TiCoZnSb2 [Pmn21] by r2SCAN+rVV10 -> formation energy -0.3 eV per atom
copper indium phosphide (Cu6InP3) [Pmm2] by r2SCAN+rVV10 -> formation energy -0.1 eV per atom
Y4MgFe [F-43m] by r2SCAN -> formation energy 0.0 eV per atom
CoScVS4 [Cm] by r2SCAN+rVV10 -> formation energy -1.3 eV per atom
YZn3Ga [I4mm], no spin by r2SCAN+rVV10 -> formation energy -0.5 eV per atom
magnesium ruthenium oxide (MgRu2O6) [P42/mnm] by HSE06 -> formation energy -1.3 eV per atom
NiVTeS3 [P3m1] by r2SCAN+rVV10 -> formation energy -0.6 eV per atom
zinc tin sulfide (ZnSnS) [C2/m] by r2SCAN+rVV10 -> formation energy -0.6 eV per atom